{"compound": "ZrCl4 adsorbed on hydroxylated wurtzite ZnO(0001), with 5.6 bridging OH per nm²", "system": "coverage 0.92 per nm², intact", "method": "rev-vdW-DF2//r2SCAN+rVV10", "remark": "not checked against measurements; the slab has an unscreened polarization field; a bond of the surface opens", "electronic adsorption energy ΔE_ads, exothermic negative [eV]": -3.45}
{"compound": "reaction MoCp2Cl2* + B* → MoCp2Cl* + BCl* on Mo(110)", "method": "harmonic transition-state theory on optB88-vdW//rev-vdW-DF2", "remark": "the same calculation in rev-vdW-DF2 missed its lab check on barriers; the barrier may be far too high, as the path may not begin at the reactant's lowest pose", "log10(k_f/s⁻¹) at 200 °C, per site at unit coverages": -4.0, "log10(k_f/s⁻¹) at 300 °C, per site at unit coverages": -1.0, "log10(k_f/s⁻¹) at 400 °C, per site at unit coverages": 1.1, "common logarithm of the rate constant of the back reaction in s⁻¹ per site, at 300 °C and unit coverages": -22.7}